Computed values

tetragonal Hf3Cr2N5(0 0 1) (space group I4/mmm), 10.9 Å thick; HSE06; magnetic moment per atom 0.7 μ_B/atom
Ba2CoN2 (space group I4/mmm), (001) surface, 6.3 Å film; r2SCAN; magnetic moment per atom 0.6 μ_B/atom
tetragonal YMnSiN(1 0 0) (space group P4/nmm), 5.4 Å thick; PBEsol; magnetic moment per atom 0.5 μ_B/atom
Fe5Al3 (space group Cmmm); HISS; magnetic moment per atom 1.5 μ_B/atom
triclinic BaRh2F12 (space group P-1), sheet, layer count 2; rVV10; magnetic moment per atom 0.3 μ_B/atom
monoclinic Li3OsO4(0 1 0) (space group C2/m), 4.3 Å thick; r2SCAN+D3(BJ) (remark: not the ground state); magnetic moment per atom 0.2 μ_B/atom
tetragonal HfZr3VN5 (space group I4mm); PBEsol (remark: not the ground state); magnetic moment per atom 0.1 μ_B/atom
orthorhombic TlMnCl3(0 1 0) (space group Pnma), 3.8 Å thick; PBEsol; magnetic moment per atom 1.0 μ_B/atom